Calculated properties

Task: estimate the r2SCAN result for platinum substituting for palladium in FeLa2O6Pd [#148] (1 in every 4 substituted) (remark: not the ground state).
Answer: a-axis length 5.700 Å, length of lattice vector c 13.36 Å, mean dopant–neighbour distance over the 6 closest atoms 2.026 Å and change in average atomic volume 0.744 %

Task: estimate the mBEEF result for As2FeHf6 [#189].
Answer: ΔH_f -0.64 eV atom⁻¹

Q: What does HSE06+BSE give for the (11-20) face of AuC2Li [#187] (5.6 Å thick layer)?
A: The exciton binding energy (lowest direct state) is 1.092 eV and the E_opt (first bright exciton) is 1.758 eV.

Q: What does r2SCAN give for BaLu2O5Sr2Te [#107]?
A: The orientationally averaged effective hole mass (harmonic average) is 0.808 mₑ and the mixing enthalpy with respect to P4/mmm Sr3Lu2O5Te and P4/mmm Ba3Lu2O5Te is -7.658 meV atom⁻¹.

Task: estimate the r2SCAN result for the (11-20) face of F3Na [#166] (3.7 Å thick layer).
Answer: E_vac − E_VBM 8.80 eV

Q: What does DD-RSH-CAM give for the neutral germanium vacancy in AgAsGeO5 [#15] (32 atoms per supercell)?
A: The computed E_LUMO − E_HOMO is 3.441 eV, the total spin magnetic moment of the cell is 0.000 Bohr magnetons and the max. atomic spin moment m_s is 0.601 Bohr magnetons.

Q: What does PBEsol give for the (11-20) face of As2Ga5N2Sb [#160] (3.7 Å thick layer)?
A: The electron affinity is 3.72 eV.

Task: estimate the SevenNet-0 (machine-learned potential) result for a neutral magnesium-on-iridium antisite (14-fold site) in AsB2Ir5Mg2 [#127] (relative to the pure elements, supercell of 40 atoms).
Answer: formation energy -0.28 eV